A two-dimensional crystal of SbScSeTe$_{2}$ was studied in GGA-PBEsol (remark: doubtful), where its EA equals 4.02 eV.

A two-dimensional crystal of HfSSe was studied in GGA-PBE, where its EA equals 4.94 eV.

A two-dimensional crystal of ordered WS$_{1.5}$Se$_{0.5}$ (+3% uniaxial strain along the shortest lattice vector) was studied in HSE06@PBE (remark: doubtful), where its EA equals 3.22 eV.

Within GGA-PBEsol, a two-dimensional crystal of BiGeScSe$_{4}$ (remark: doubtful) is found to have an EA of 5.27 eV.

Within GGA-PBE, a two-dimensional crystal of Sb$_{3}$ScTe$_{6}$ (remark: doubtful) is found to have an EA of 4.47 eV.

A two-dimensional crystal of ordered Mo$_{0.5}$W$_{0.5}$S$_{2}$ was studied in GGA-PBE, where its EA equals 4.17 eV.

Within GGA-PBE, a two-dimensional crystal of ordered Hg$_{0.5}$Zn$_{0.5}$Cl$_{2}$ (using the HgZnBr$_{4}$ cell parameters) is found to have an EA of 5.22 eV.

Within DFT-LDA, a two-dimensional crystal of ordered MoSe$_{0.5}$S$_{1.5}$ (-1.6% in-plane biaxial strain) (remark: doubtful) is found to have an EA of 3.98 eV.

A two-dimensional crystal of BrGe$_{2}$N was studied in GGA-PBEsol, where its EA equals 4.27 eV.

Within GGA-PBEsol, a sheet of GeBiSbS4 (+2% biaxial strain in its plane) (remark: doubtful) is found to have an EA of 5.37 eV.

Within HSE03, a two-dimensional crystal of HgSnCl$_{4}$ (mercury tin chloride) is found to have an EA of 4.75 eV.

A sheet of Hf2TiS3Se3 was studied in LAK, where its EA equals 5.23 eV.

A sheet of P2Se3 (+2% uniaxial strain in its plane, at right angles to a shortest lattice vector) was studied in GGA-PBE, where its EA equals 3.62 eV.

A two-dimensional crystal of ordered Sn$_{0.5}$Ge$_{0.5}$Se$_{0.5}$Te$_{0.5}$ (in-plane uniaxial ε = +1.6%, ⊥ shortest lattice translation) was studied in GGA-PBE (remark: doubtful), where its EA equals 3.27 eV.

Within GGA-PBEsol, a two-dimensional crystal of MoS$_{2}$ (molybdenum sulfide) is found to have an EA of 4.18 eV.

Within DFT-LDA, a sheet of CrSiTe3 (+3% biaxial strain in its plane) is found to have an EA of 4.86 eV.